First-principles data

## ordered GaSb0.75P0.25 (space group P-43m, no. 215)
PBEsol results
density of electronic states g(E) within roughly 0.2 eV on either side of the Fermi level: 0.018 states/eV per atom

## Pd2CuIn (space group P-6m2), at 4 GPa
WC results
density of electronic states g(E) within roughly 0.2 eV on either side of the Fermi level: 0.523 states/eV per atom

## AgSbTeSe (space group R3m, no. 160)
LAK results
remark: doubtful
density of electronic states g(E) within roughly 0.2 eV on either side of the Fermi level: 0.065 states/eV per atom

## Ru (space group Im-3m)
WC results
density of electronic states g(E) within roughly 0.2 eV on either side of the Fermi level: 1.969 states/eV per atom
mean magnitude of the group velocity on the Fermi surface: 3.643 10⁵ m/s

## SnGe (space group P2/c)
r2SCAN results
density of electronic states g(E) within roughly 0.2 eV on either side of the Fermi level: 0.395 states/eV per atom
mean magnitude of the group velocity on the Fermi surface: 11.29 10⁵ m/s

## Hf3ZrC3N (space group Pmmm, no. 47)
LDA (VWN) results
density of electronic states g(E) within roughly 0.2 eV on either side of the Fermi level: 0.188 states/eV per atom

## MnFe2Pt (space group Pmm2, no. 25), uniaxial strain ∥ [010]: +1.5%
PBE results
density of electronic states g(E) within roughly 0.2 eV on either side of the Fermi level: 0.786 states/eV per atom
spin polarization near the Fermi level: -22.86 %
largest on-site spin moment: 3.411 μB
E(ε) − E(0): 0.679 meV atom⁻¹
uniaxial stress (tension positive): 1.332 GPa

## δ-WN (space group P-6m2)
PBEsol results
density of electronic states g(E) within roughly 0.2 eV on either side of the Fermi level: 0.492 states/eV per atom
mean magnitude of the group velocity on the Fermi surface: 7.279 10⁵ m/s